Calculated properties

formula & symmetry & theory & result \\
\hline
C15 HfNi2 & Fd-3m, cubic & DFT-r2SCAN & mean on-site force constant Φ_ii of Hf 126 N/m; mean on-site force constant Φ_ii of Ni 158 N/m \\
monoclinic BaCoN3 & C2/m, monoclinic & DFT-r2SCAN & mean on-site force constant Φ_ii of Ba 80 N/m; mean on-site force constant Φ_ii of Co 415 N/m; mean on-site force constant Φ_ii of N 456 N/m \\
Zr2FePtBi2 & I-42d & DFT-r2SCAN & mean on-site force constant Φ_ii of Zr 165 N/m; mean on-site force constant Φ_ii of Fe 156 N/m; mean on-site force constant Φ_ii of Pt 171 N/m; mean on-site force constant Φ_ii of Bi 174 N/m \\
AgInP2Se6 & P-31c & r²SCAN+rVV10 & mean on-site force constant Φ_ii of Ag 23 N/m; mean on-site force constant Φ_ii of In 98 N/m; mean on-site force constant Φ_ii of P 281 N/m; mean on-site force constant Φ_ii of Se 119 N/m \\
monoclinic NaSr2PuO6 & P21/c, monoclinic & DFT-r2SCAN & mean on-site force constant Φ_ii of Na 65 N/m; mean on-site force constant Φ_ii of Sr 107 N/m; mean on-site force constant Φ_ii of Pu 855 N/m; mean on-site force constant Φ_ii of O 157 N/m \\
monoclinic RbCO2N5 & Cc, monoclinic & DFT-r2SCAN & mean on-site force constant Φ_ii of Rb 30 N/m; mean on-site force constant Φ_ii of C 803 N/m; mean on-site force constant Φ_ii of O 411 N/m; mean on-site force constant Φ_ii of N 640 N/m \\
cubic CoN & F-43m, cubic & DFT-r2SCAN & mean on-site force constant Φ_ii of Co 246 N/m; mean on-site force constant Φ_ii of N 233 N/m \\
Ba2Cu2CoO2S2 & I4/mmm & DFT-r2SCAN & mean on-site force constant Φ_ii of Ba 102 N/m; mean on-site force constant Φ_ii of Cu 35 N/m; mean on-site force constant Φ_ii of Co 159 N/m; mean on-site force constant Φ_ii of O 114 N/m; mean on-site force constant Φ_ii of S 96 N/m \\